YHfTiRh$_3$ intermetallic (I4/mmm); r²SCAN; electronic DOS in a window of about ±0.4 eV centered on the Fermi energy: 0.709 states/eV per atom; enthalpy of mixing ΔH$_{mix}$ from the P4/mmm end members YHf$_2$Rh$_3$ and YTi$_2$Rh$_3$: 11.32 meV/atom